HSE06 hybrid DFT run on AcHO (R-3m) finished: calculated band gap = 4.4 eV
GW (G0W0 from r²SCAN) run on monoclinic strontium orthogermanate (P21/c, monoclinic), start: r²SCAN finished: calculated band gap = 6.5 eV
r²SCAN+rVV10 run on tetragonal Li2BaAs2 (I4/mmm, tetragonal) finished: calculated band gap = 0.3 eV
r²SCAN+rVV10 run on hexagonal NaBeAs (P63/mmc, hexagonal) finished: calculated band gap = 1.6 eV
HSE06 hybrid DFT run on orthorhombic HfP2S6 (Fdd2, orthorhombic) finished: calculated band gap = 3.2 eV
HSE06 hybrid DFT run on cubic lithium hexahydridoplatinate(IV) (Fm-3m, cubic) finished: calculated band gap = 3.9 eV
HSE06 hybrid DFT run on tetragonal BeIn2Se4 (I-42m, tetragonal) finished: calculated band gap = 2.0 eV
G0W0 with spin-orbit coupling run on rhombohedral CsSiBr3 (R3m, rhombohedral) finished: calculated band gap = 2.1 eV